[r2SCAN+rVV10] tetragonal ordered Mg0.5Hg0.5S in I-42d, Br incorporated on the S sublattice (BrS), 1 in 16: ΔE_sub = 0.60 eV
[r2SCAN meta-GGA] LaNbSi3 in P63/mmc, (11-20) surface, 12.4 Å film: electronic DOS in a window of about ±0.2 eV centered on the Fermi energy = 0.605 states/eV per atom
[DFT (PBEsol)] hexagonal lanthanum manganese tin germanide (LaMn6Sn4Ge2) in P6/mmm: polycrystalline shear wave velocity = 3.138 km s⁻¹, Debye temperature ΘD from the average sound velocity = 408.1 K
[r2SCAN meta-GGA] triclinic W4Ta2PS9Se2 in P1, middle pair (remark: doubtful: it includes the strain energy of another functional's geometry): pair association energy (negative favors association) = -0.008 eV
[r2SCAN meta-GGA] monoclinic Al3Ga2BAs6 in Pm, neutral Ga-site vacancy (VGa) (site 1 of 2), 24-atom cell: calculated gap between the highest occupied and lowest unoccupied levels = 0.000 eV
[r2SCAN meta-GGA] LuCuSi in P63/mmc, La substituting for Lu, 1 in 8: ΔE_sub = 0.41 eV
[DFT (PBEsol)] orthorhombic Al5As3Se3 in Pmm2: Hill-averaged shear modulus GH = 25.94 GPa, aggregate Young's modulus Y (VRH) = 66.02 GPa, VRH Poisson's ratio = 0.272, longitudinal sound velocity vl (polycrystalline) = 4.689 km s⁻¹, polycrystalline shear wave velocity = 2.623 km s⁻¹, Debye temperature ΘD from the average sound velocity = 301.9 K
[DFT-LDA] tetragonal neptunium sulfide (NpS2) in P4/nmm: electronic DOS in a window of about ±0.4 eV centered on the Fermi energy = 1.968 states/eV per atom, electron spin polarization in an energy window around EF = 83.67 %, maximum spin magnetic moment on a single atom = 3.282 μ_B